DFT results

At the vdW-DF2 level, monoclinic CaPSe3 (1 1 0) [P2_1/c, No. 14] (9.0 Å film) (remark: doubtful: it includes the strain energy of another functional's geometry) shows a surface energy of 0.47 J m⁻².
At the PET-MAD-S 1.6 (machine-learned potential) level, hexagonal Zr2TiNbN4 (11-20) [P-6m2, No. 187] (7.6 Å film) shows a surface energy of 2.66 J m⁻².
According to r2SCAN meta-GGA, trigonal Pb2CdSTe2 (11-20) [P-3m1, No. 164] (6.5 Å film) has a surface energy of 0.37 J m⁻².
According to DFT (PBEsol), orthorhombic YNiGe3 (1 0 0) [Cmmm, No. 65] (6.1 Å film) has a surface energy of 1.34 J m⁻².